Compound & Space group & Method & Result \\
\hline
cubic Mg$_{2}$NiPd & Fm-3m & revTPSS & density of states within about 0.2 eV of the Fermi energy 0.523 states/eV per atom; average electron speed at the Fermi level 5.670 10⁵ m/s \\
monoclinic ZnWS$_{4}$ & P2/c & r2SCAN+rVV10 & highest zone-center phonon frequency of the computed cell 457.6 cm⁻¹ \\